DFT results

SnRh2MgO6 (R3), (10-11) facet, terminated by half a layer of O, with Mg, O and O beneath, from the bulk band edges by DFT (r2SCAN) -> electron affinity 3.28 eV
ZnCu2GeTeS3 (Cm), (20-1) facet, Cu2TeS-terminated, with Ge beneath, from the bulk band edges by DFT (r2SCAN) -> electron affinity 4.92 eV
LiSbF4 (P2_13), (210) facet, terminated by F (out of SbF2), with Sb, F, SbF (out of SbF2) and Li beneath, from the bulk band edges by DFT (r2SCAN) -> electron affinity 1.84 eV
Mg2Al4Si5O18 (Cccm), (111) surface, ending in half a plane of O over MgO, from the bulk band edges by DFT (r2SCAN) -> electron affinity 2.40 eV
ZrPbO3 (Amm2), (100) facet, PbO-terminated, with ZrO2 beneath, from the bulk band edges by DFT (r2SCAN) -> electron affinity 2.47 eV
Sr2CuAs2O8 (C2/m), (310) facet, terminated by 3 O, with O beneath, from the bulk band edges by hybrid DFT (HSE06) -> electron affinity 3.94 eV
BiNiLa (F-43m), (100) facet, LaBi-terminated, with Ni beneath, from the bulk band edges by hybrid DFT (HSE06) -> electron affinity 2.84 eV
monoclinic SiAs, (20-1) facet, As-terminated, with 2 As beneath, from the bulk band edges by hybrid DFT (HSE06) -> electron affinity 3.68 eV
MoSbOF9 (P2_1/c), (10-1) facet, O-terminated, with F, F (out of SbF2), Mo, 2 F, F, F, F, F, O, SbF (out of SbF2), F, SbF2 and Mo beneath, from the bulk band edges by r2SCAN+rVV10 -> electron affinity 5.62 eV
Zr2MgO5 (Cmcm), (001) facet, terminated by half a layer of MgO, with O beneath, from the bulk band edges by hybrid DFT (HSE06) -> electron affinity 1.08 eV
TiO(SO4) (Pnma), (100) surface, ending in O over S, from the bulk band edges by DFT (r2SCAN) -> electron affinity 6.33 eV
V2InO6 (C2), (010) facet, InO2-terminated, with V beneath, from the bulk band edges by r2SCAN+U -> electron affinity 4.67 eV
Pb2MgWO6 (Fm-3m), (110) surface, ending in 2 O over Pb2MgWO2, from the bulk band edges by hybrid DFT (HSE06) -> electron affinity 3.54 eV
InCu2O4 (I4_1/a), (110) facet, O-terminated, with In beneath, from the bulk band edges by DFT (r2SCAN) -> electron affinity 5.87 eV
ZnBa2Se3 (Pnma), (100) facet, Ba-terminated, with Se, half a layer of Ba, Se, Zn and Se beneath, from the bulk band edges by hybrid DFT (HSE06) -> electron affinity 0.72 eV
CeNbO4 (C2/c), (110) surface, ending in CeO over O, from the bulk band edges by hybrid DFT (HSE06) -> electron affinity 0.78 eV
CuGaTeS (Cc), (010) surface, ending in Cu over TeS, from the bulk band edges by hybrid DFT (HSE06) -> electron affinity 3.93 eV
Ti3Zn2O8 (C2/m), (111) facet, O-terminated, with O and Ti beneath, from the bulk band edges by DFT (r2SCAN) -> electron affinity 4.66 eV
Sr6YRhB6O18 (R-3), (31-42) facet, terminated by Sr (out of Sr2BO), with O, half a layer of O, half a layer of O, SrBO (out of Sr2BO) and SrB2O3 beneath, from the bulk band edges by hybrid DFT (HSE06) -> electron affinity 1.51 eV
OsSbS (P2_1/c), (010) facet, SbS-terminated, with Os beneath, from the bulk band edges by DFT (r2SCAN) -> electron affinity 3.86 eV
CrMg5S6 (C2/m), (111) facet, Mg2S2-terminated, with MgCrS2 beneath, from the bulk band edges by DFT (r2SCAN) -> electron affinity 3.18 eV
BiRbCs2F6 (Fm-3m), (100) facet, terminated by half a layer of Cs, with F beneath, from the bulk band edges by hybrid DFT (HSE06) -> electron affinity -0.45 eV
CuGaTeSe (I212121), (011) surface, ending in Se over Ga, from the bulk band edges by r2SCAN+rVV10 -> electron affinity 4.50 eV
Tb4N2Se3 (C2/m), (001) facet, terminated by half a layer of Se, with Tb beneath, from the bulk band edges by hybrid DFT (HSE06) (remark: 4f levels left out) -> electron affinity 3.63 eV
Sr2YTaO6 (I4/m), (110) surface, ending in O over YTaO2, from the bulk band edges by hybrid DFT (HSE06) -> electron affinity 1.05 eV
CaFe2Ti2P6O24 (R3), (01-12) facet, terminated by 2 O (out of CaO3), with O beneath, from the bulk band edges by DFT (r2SCAN) -> electron affinity 7.25 eV
Ge7Si25 (P1), (010) surface, ending in Ge2Si6 over Ge2Si6 and GeSi7, from the bulk band edges by hybrid DFT (HSE06) -> electron affinity 4.11 eV
Ca2ZrSi4O12 (P21/m), (010) surface, ending in half a plane of CaO2 over Si2O, from the bulk band edges by hybrid DFT (HSE06) -> electron affinity 1.77 eV
Fe2K9S7 (P2_13), (100) facet, K-terminated, with KS beneath, from the bulk band edges by r2SCAN+rVV10 -> electron affinity 1.58 eV
orthorhombic Ag2SO4 (Fddd), (111) surface, ending in Ag over O, from the bulk band edges by DFT (r2SCAN) -> electron affinity 4.01 eV
In2TeS4 (I4/m), (101) facet, S-terminated, with In, S and Te beneath, from the bulk band edges by r2SCAN+rVV10 -> electron affinity 4.26 eV
KAuS2O8 (C2/c), (010) facet, terminated by 2 O, with 2 O and 2 O beneath, from the bulk band edges by DFT (r2SCAN) -> electron affinity 6.00 eV